Computed values

Sc$_{3}$GaTe$_{2}$ (space group C2/m, #12); DFT-r2SCAN; perceptual lightness L*: 68; CIELAB a* (+ red, − green): 0.00; b*: 0.00; CIELAB chroma C*: 0.00
Co$_{5}$Pd (space group Cmmm, #65); DFT-r2SCAN; cobalt 3d density of states at the Fermi energy per eV per cobalt atom: 0.85; palladium 4d density of states at the Fermi energy per eV per palladium atom: 0.36